Computed values

When the (1 0 0) facet of Al2GaSbAs2 in I-4m2, tetragonal (t_film = 4.2 Å) is calculated with r2SCAN meta-GGA, the average nearest-neighbour interatomic distance is 2.433 Å, the vertical distance between the film's topmost and bottommost nuclei is 3.926 Å and the minimum interatomic distance is 2.380 Å.

When a (110) film of NaLaO2 (about 8 Å thick, with Lu for the outermost La) is calculated with GGA-PBE, the E_vac − E_VBM is 4.29 eV.

We ran HSE06@PBE on the (1 0 0) facet of ordered Ge0.2Si0.8 in C2/m, monoclinic (11.3 Å film with H-terminated surfaces) and found that its theoretical direct band gap is 1.813 eV.

When a neutral cadmium vacancy in spinel cadmium gallate (28-atom supercell) is calculated with DFT-LDA, the M_tot per cell is 2 Bohr magnetons and the maximum local spin moment is 0.427 Bohr magnetons.

When the (101) surface of NaBi in P4/mmm (8.5 Å film) is calculated with r2SCAN+rVV10, the density of electronic states g(E) within roughly 0.2 eV on either side of the Fermi level is 0.356 states/eV per atom.

When a nanosheet of ordered AlSe0.5S0.5 in P6_3mc, hexagonal (1-layer-thick film) is calculated with r2SCAN+D4, the E_vac − E_VBM is 6.31 eV.

As measured, ZrO2 (phase not stated) has an electron affinity of 2.5 eV. When the (1 0 0) facet of zirconium oxide in Pca2_1, orthorhombic (t_film = 10.5 Å) is calculated with optB88-vdW, the CBM depth below vacuum is 3.84 eV.

When As substituting for Pb in Ag5Pb2O6 in P-31m (25% As) is calculated with GGA-PBE (remark: doubtful), the atomic volume change ΔΩ/Ω_0 is -3.368 %.